Within rev-vdW-DF2, a single C adatom on bare NiSi(010), in the setting Pnma, whose b is the shortest axis (remark: the same calculation in r2SCAN+rVV10 missed its lab check on barriers; the thin slab distorts; the surface is metastable, as it has a lower form) is found to have an adatom migration barrier for hopping in the second most favourable direction of 1.713 eV.